DFT results

monoclinic YScO₂Te (P2₁/m, monoclinic) by r2SCAN → d_NN(Sc–O) 2.05 Å, d_NN(Y–O) 2.23 Å, d_NN(Sc–Te) 3.00 Å
rhombohedral TiTaAuC (R3m, rhombohedral) by r2SCAN → Ti 3d partial density of states at the Fermi level per eV per Ti atom 0.48, Ta 5d partial density of states at the Fermi level per eV per Ta atom 0.23, Au 5d partial density of states at the Fermi level per eV per Au atom 0.072, C 2p partial density of states at the Fermi level per eV per C atom 0.033
monoclinic Y₄Ni₂InSi₄ (C2/m, monoclinic) by r2SCAN → Drude plasma frequency 2.42 eV, Fermi-surface rms average of v_F 3.80 ×10⁵ m/s, ρ_0λ product 33.9 ×10⁻¹⁶ Ω m², plasma frequency along the direction where it is lowest 1.91 eV, plasma frequency along the direction where it is highest 2.83 eV, figure of merit ρλ along the optimal transport axis 26.0 ×10⁻¹⁶ Ω m²
orthorhombic Zn₅Ga₂Al₂ (Imma, orthorhombic) by r2SCAN → ε_2 at 3 eV excluding the intraband (Drude) term 9.1, ε_2 at 5 eV excluding the intraband (Drude) term 1.7
Sc2Hf2Ir3 (R-3m) by r2SCAN → d_NN(Hf–Ir) 2.72 Å, d_NN(Sc–Ir) 2.80 Å
YAgS2 (P3m1) by HSE06 → computed minimum direct energy gap 3.28 eV, bandgap calculated with spin–orbit coupling (SOC) 3.12 eV
tetragonal La₃CoBi (I4/mcm, tetragonal) by r²SCAN+rVV10 → wavelength at the reflectance minimum 670 nm, dip reflectivity R_dip 41 %
monoclinic C₆H₈CoO₄ (P2/c, monoclinic) by r²SCAN+rVV10 → computed minimum direct energy gap 2.52 eV